DFT results

crystal & space group & theory & remark & maximum zone-center phonon frequency (no LO-TO splitting) [cm⁻¹] \\
\hline
In2GaF5 & C2/c & r²SCAN+rVV10 & without LO-TO splitting & 560 \\
AgScMo2O8 & P-3m1 & r²SCAN & has imaginary modes; without LO-TO splitting & 976 \\
Ba3Mg2As4 & C2/m & r²SCAN+rVV10 & without LO-TO splitting & 276 \\
Sr7Nb6O21 & R-3 & r²SCAN & has imaginary modes; without LO-TO splitting & 832 \\